Q: What does ωB97M-V/SMD//B3LYP-D4 with no outer waters give for the [Sr(C5H7O2)(H2O)6]⁺ cation in water (dodecahedral, singlet, ligand bound by 2 carbonyl O; ligand, in any protonation state: acetylacetonate)?
A: The intrinsic atomic orbital charge on Sr is 1.78 e, the intrinsic atomic orbital charge on the acetylacetonate ligand is -0.88 e, the mean intrinsic atomic orbital charge per water ligand is 0.02 e and the intrinsic atomic orbital charge on the most positive H is 0.425 e.

Q: What does r2SCAN+rVV10 give for polar orthorhombic (Pca21) Hf0.5Zr0.5O2 with Y on 6.25% of the cation sites, Ga on 6.25% of the cation sites and compensating vacancies on 3.12% of the O sites (stress-free, one quasi-random Hf14Zr14Y2Ga2O62 cell, uniform polarization reversal through the tetragonal structure) (remark: the tetragonal structure is distorted)?
A: The volume per cation site (at the transition state) is 33.90 Å³ and the calculated band gap (at the transition state) is 3.9 eV.

Task: estimate the r2SCAN+rVV10 result for ZnEt2 adsorbed on fluorinated bixbyite Y2O3(111), with 3.1 bridging F per nm² (adsorbed without dissociation, 0.52/nm²) (remark: not checked against measurements).
Answer: adsorption energy (negative if bound) -1.38 eV

Task: estimate the ωB97M-V without VV10//ωB97X-D3(BJ) result for gaseous Te(vinyl) (name: vinyltellurium) (remark: not checked against measurements).
Answer: mean static electronic polarizability 10.1 Å³

Q: What does r2SCAN+rVV10 give for one Re atom on free-standing monolayer 1H-MoS2 with two neighbouring S vacancies in the upper face (at the transition state for passing through)?
A: The deformation energy of the sheet is 0.83 eV.

Q: What does r2SCAN on HSE06 geometries give for Mn on Zn's site in wurtzite ZnO (P63mc) (charge +2, spin 3/2, about Cs symmetry, nucleus: O with 1 Mn at 1.82 Å and 3 Zn at 2.04 to 2.12 Å, 1.82 Å from the atom with the most spin, mean of 2 alike) (remark: in a test radical the isotropic part was over 25% off the all-electron value)?
A: The isotropic ¹⁷O hyperfine coupling a is -14.9 MHz and the axial ¹⁷O hyperfine coupling b (A∥ = a + 2b) is -4.49 MHz.

Q: What does HSE06 on r2SCAN geometries give for an O atom (bonded to 1 In, 1 Ga and 2 Zn at 1.87 to 2.21 Å) in amorphous mixed oxide of indium, gallium and zinc in the atomic proportions 2:2:1 (non-defective cell, melt-quench realization 1) (remark: such values missed their lab check; a learned potential made the glass)?
A: The quadrupole coupling C_Q of ¹⁷O is 3.51 MHz.

Task: estimate the HSE06 (partly with r2SCAN force constants) + T-matrix and Boltzmann transport result for the P vacancy in ZB InP (1×10²⁰ cm⁻³ of defects in the +1 charge state, neglecting phonon-carrier scattering) (remark: the same calculation in r2SCAN missed its lab check on dopants that give free carriers; the defect's scattering is probably a little low; a lower structure may have been missed; this charge state may not be the stable one).
Answer: lattice thermal conductivity at 300 K (free paths limited by boundaries to 20 nm) 3.32 W/(m K), lattice thermal conductivity at 300 K (free paths limited by boundaries to 100 nm) 5.75 W/(m K) and lattice thermal conductivity at 300 K (free paths limited by boundaries to 1000 nm) 8.41 W/(m K)